Crystal  System  Functional  Remark  Core-level Li 1s binding-energy shift (relative to Li on Ga's site at charge -2) [eV]  Initial-state part of the Li 1s shift (relative to Li on Ga's site at charge -2) [eV]  Final-state (screening) part of the Li 1s shift (relative to Li on Ga's site at charge -2) [eV]
wurtzite GaN  nearest-neighbor Li_i–Zn_Ga pair, charge 0, atom: Li with 5 N at 1.93 to 2.50 Å, 1 Zn at 2.24 Å and 5 Ga at 2.32 to 2.50 Å, part of the defect  r²SCAN ΔSCF  such values missed their lab check, which had only other elements  3.42  3.85  -0.43